* SmSF [P4/nmm]: DFT-HSE06 largest spin moment on one atom 4.924 μB
* EuHBr [P4/nmm]: TASK largest spin moment on one atom 6.593 μB
* Mn2Ag2AlS6, slab model of the (010) surface, about 10 Å thick (on the ordered crystal's own axes): DFT-r2SCAN largest spin moment on one atom 3.583 μB
* AuCrTe2 [R-3m], (11-20) face, 9.9 Å film: DFT-HSE06 largest spin moment on one atom 3.685 μB
* LiCuAl2Se4 [I-42m], neutral Cu vacancy (V_Cu), 32-atom cell: DFT-r2SCAN largest spin moment on one atom 0.159 μB
* Tl2MnSnTe4 [I-42m], (100) face, 4.2 Å film: DFT-PBEsol (remark: not the ground state) largest spin moment on one atom 4.276 μB
* rhodochrosite (MnCO3) [R-3c]: DFT-r2SCAN largest spin moment on one atom 4.563 μB; vs experiment: ordered moment = 5 μB (calcite, for Mn)
* SrAgVTe3 [P21/m]: DFT-HSE06 largest spin moment on one atom 2.205 μB